DFT results

Task: estimate the WC result for W2CSi [R-3m, rhombohedral] (pressure: 1.5 GPa).
Answer: average DOS within approximately ±0.2 eV of the Fermi level 0.546 states/eV per atom and Fermi-surface average of vF 5.056 10⁵ m/s

Task: estimate the DFT (PBE) result for KTaO3 [Pm-3m] (+2% biaxial strain in the (001) plane).
Answer: strain energy Es 13.61 meV per atom and mean in-plane stress σ∥ (positive = tensile) 8.248 GPa

Q: What does DFT (PBE) give for Ta3NbO10 [Pm, monoclinic] ((001)-plane biaxial strain: +1.2%)?
A: The electron effective mass m* is 0.70 m_0.

Q: What does PBE0@PBE give for InGa2BN4 [Cm]?
A: The theoretical minimum direct band gap is 3.069 eV.